{"compound": "N substituting for O, with H added, near the a-Al₂O₃/a-In₃GaZn₂O₈ interface", "system": "6.9 Å into the amorphous In3GaZn2O8 from interface 1", "method": "DFT-r2SCAN", "remark": "one site in one model; shallow levels aren't counted; includes a wider rearrangement of the stack; a more oxidized form may be more stable; its depth differs with its charge", "stable charge with the Fermi level at the VBM of amorphous In3GaZn2O8 [e]": 6, "stable charge with the Fermi level at the CBM of amorphous In3GaZn2O8 [e]": 0.00}